DFT results

formula & space group & system & functional & remark & result \\
\hline
monoclinic CoZnO$_{2}$ & Pc, no. 7 & neutral antisite zinc on the cobalt sublattice (ZnCo), 32-site supercell & PBEsol+DMFT & - & largest lasting moment of a d shell in the paramagnet 2.849 μB; largest instantaneous moment of a d shell 2.876 μB \\
CuAl2-type AgIn$_{2}$ & - & platinum at the silver position (PtAg), 1 out of 8 & PET-OMat-S (machine-learned potential) & - & substitution energy -1.01 eV \\
tetragonal PdCuZnAl & P4mm, no. 99 & - & HSE06 & - & density of states within about 0.4 eV of the Fermi level 0.218 states/eV per atom \\
Y8C3NSe4 & R-3m & - & r2SCAN+SOC & doubtful: it includes the strain energy of another functional's geometry & formation energy -1.60 eV/atom \\
cubic IrCo$_{2}$Ga & F-43m, no. 216 & zinc at the cobalt position (ZnCo) (next to 4 Co and 4 Ir), 1 out of 16 & PBEsol & - & lattice constant a 5.813 Å; mean distance from the doped site to its 8 nearest neighbours 2.548 Å; change in volume per atom 0.399 % \\
tetragonal CuAlSeS & P-4, no. 81 & - & PET-MAD-S 1.6+D3(BJ) (machine-learned potential) & - & volume 19.6 Å³/atom \\
trigonal SnGeSi$_{4}$ & P-3m1, no. 164 & neutral interstitial germanium (Ge$_{i}$), 36-atom supercell, elemental reference states & PBEsol & - & formation energy 2.38 eV \\
hexagonal MgNi$_{2}$In & P6$_{3}$/mmc, no. 194 & (10-10) facet, slab thickness = 3.7 Å & r2SCAN & - & work function 4.53 eV \\
orthorhombic Mn$_{3}$Al$_{2}$B$_{2}$ & Cmmm, no. 65 & (100) facet, slab thickness = 5.7 Å & PBEsol & - & spin polarisation near the Fermi level -22.40 % \\
tetragonal Co$_{4}$Ni$_{5}$ & I4/mmm, no. 139 & - & r2SCAN+rVV10 & doubtful: it includes the strain energy of another functional's geometry & formation energy -0.01 eV/atom \\
monoclinic NbAlF$_{5}$ & C2/m, no. 12 & - & PBEsol & doubtful: it relaxed to a cell whose proportions differ from the given one's by over 8% & density of states within about 0.4 eV of the Fermi level 0.759 states/eV per atom \\
ScZn2 & P63/mmc & (10-10) surface, 13.5 Å film & optPBE-vdW & - & density of states within about 0.2 eV of the Fermi level 0.956 states/eV per atom \\
monoclinic Y$_{4}$Ni$_{4}$Ga & C2/m, no. 12 & - & optB88-vdW & - & density of states within about 0.4 eV of the Fermi level 0.854 states/eV per atom \\
PtPd12Sn3 & P4/mmm & neutral Pd vacancy (site 3 of 5), 32-atom cell, from the pure elements & PBEsol & - & formation energy 1.24 eV \\
orthorhombic AuIn & Cmcm, no. 63 & (001) facet, slab thickness = 12.8 Å & PBEsol & - & work function 4.47 eV \\
rhombohedral Ti$_{3}$Rh$_{4}$Au & R-3m, no. 166 & neutral gold vacancy defect (VAu), 32-site supercell & PBEsol & - & density of states within about 0.4 eV of the Fermi level 0.759 states/eV per atom \\